Computed values

(101)-oriented B11 ZrAg surface, Zr-terminated, with Zr beneath | r2SCAN | WF 3.48 eV
(110)-oriented Mg2Ir5GaB2 surface (P4/mbm), terminated by a half-occupied layer of Ga, with MgIr2 beneath | r2SCAN | WF 4.46 eV
(10-1)-oriented Cu2ZnGeTe3S surface (Cm), Ge-terminated, with Cu2Zn beneath | r2SCAN+rVV10 | WF 4.44 eV
(001)-oriented Ba3LaB24 surface (P4/mmm), terminated by a half-occupied layer of Ba, with B, 4 B, B, Ba, B, 4 B, B and Ba beneath | r2SCAN | WF 2.41 eV
(001)-oriented Y4As2TeSe surface (P2/m), terminated by a half-occupied layer of TeSe, with 2 Y beneath | r2SCAN+rVV10 | WF 4.43 eV
TiFe6Al6 (Immm), (011) surface, ending in half a plane of Fe over 2 Al | r2SCAN | WF 4.14 eV
(10-11)-oriented SmAu3Al7 surface (R-3c), Al-terminated, with AuAl and Sm beneath | r2SCAN | WF 4.11 eV
BaPdAuIn2 (P4/nmm), (101) surface, ending in Ba over PdIn | r2SCAN | WF 2.73 eV
(001)-oriented Zr4GaN2 surface (Cmcm), ZrGa-terminated, with Zr beneath | r2SCAN | WF 3.94 eV
Co2TaAl (Fm-3m), (100) surface, ending in half a plane of Co over TaAl | r2SCAN | WF 4.18 eV
(001)-oriented TmPd2Si2 surface (I4/mmm), Si-terminated, with 2 Pd beneath | r2SCAN | WF 4.57 eV
YAgBi2 (P4/nmm), (101) surface, ending in Bi over AgBi | r2SCAN+rVV10 | WF 4.41 eV